{"compound": "Zn₃Se₂Te", "space_group": "No. 119", "method": "MACE-MPA-0 (machine-learned potential)", "formation enthalpy [eV atom⁻¹]": -0.63}
{"compound": "Sr₃TiAl₂O₉", "space_group": "No. 164", "system": "substitutional In impurity at the Al site, 1-in-6 replacement", "method": "SG4", "DOS within ~0.4 eV of EF [states/eV per atom]": 0.604}
{"compound": "MnFeAl₁₂", "space_group": "No. 38", "system": "neutral H interstitial defect, vs. pure elements, 28 atoms/cell", "method": "DFT-LDA", "remark": "doubtful: it includes the strain energy of another functional's geometry", "defect formation enthalpy ΔHf [eV]": 0.07}
{"compound": "Ta2Nb4As3P3", "space_group": "Cm", "method": "PBEsol+DMFT", "largest persistent d-electron local moment in the paramagnet [Bohr magnetons]": 0.061, "max. d-shell μ_inst [Bohr magnetons]": 1.723}
{"compound": "ordered NbMo₀.₅W₀.₅O₅", "space_group": "No. 115", "method": "WC", "computed energy gap [eV]": 0.00}
{"compound": "HgB₂SnO₆", "space_group": "No. 148", "method": "DFT (PBEsol)", "computed largest spacing between adjacent energy levels near the Fermi level [eV]": 1.782, "computed energy gap between occupied and unoccupied states [eV]": 1.782}
{"compound": "Bi4Sb2SeTe8", "system": "Si substituting for Sb in a sheet, 1 in 4", "method": "DFT (PBEsol)", "cell parameter a [angstrom]": 4.272, "b [angstrom]": 11.27, "thickness d from the bottommost to the topmost atom [angstrom]": 7.389, "doped-site bond distance d_avg, averaged over the 6 nearest neighbours [angstrom]": 2.875, "relative variation of the area per atom [%]": -1.100}
{"compound": "PtNi₃", "space_group": "No. 166", "system": "(10-10) surface plane, 4.5 Å thick layer", "method": "HISS", "remark": "doubtful: it includes the strain energy of another functional's geometry", "γ_surf [J/m2]": 1.63}
{"compound": "δ-Pd2Al3", "space_group": "P-3m1", "system": "Lu substituting for Pd, 1 in 12", "method": "PET-OMAD-S (machine-learned potential)", "substitution energy [eV]": 3.64}
{"compound": "Ta2V3Co", "space_group": "R-3m", "system": "Ti substituting for V, 1 in 12", "method": "hybrid DFT (HSE06)", "substitution energy [eV]": 0.13}
{"compound": "V₂RhC", "space_group": "No. 194", "method": "PBEsol+DMFT", "computed energy gap [eV]": 0.00}
{"compound": "NiAg2Cu5", "space_group": "R3m", "system": "Li substituting for Cu (site 2 of 5), 20% Li", "method": "DFT (r2SCAN)", "DOS within ~0.4 eV of EF [states/eV per atom]": 0.408, "electron spin polarization in an energy window around EF [%]": -22.52, "total spin moment per cell [Bohr magnetons]": 0.290, "maximum local spin moment [Bohr magnetons]": 0.383}
{"compound": "IrCuAl2", "space_group": "Cmme", "system": "(110) surface, 8.6 Å film", "method": "DFT (r2SCAN)", "electron work function [eV]": 4.79}
{"compound": "AgIn₅", "space_group": "No. 123", "system": "(110) surface plane, 9.2 Å thick layer", "method": "r2SCAN+rVV10", "electron work function [eV]": 4.12}
{"compound": "MoNCl₃", "space_group": "No. 2", "system": "neutral vacancy on the Mo sublattice (site 2 of 2), 40-atom simulation cell", "method": "hybrid DFT (HSE06)", "computed largest spacing between adjacent energy levels near the Fermi level [eV]": 1.740, "computed energy gap between occupied and unoccupied states [eV]": 1.740}
{"compound": "RbCuCl₃", "space_group": "No. 139", "system": "(100) surface plane, 6.8 Å thick layer", "method": "HISS", "electron affinity χ [eV]": 6.17}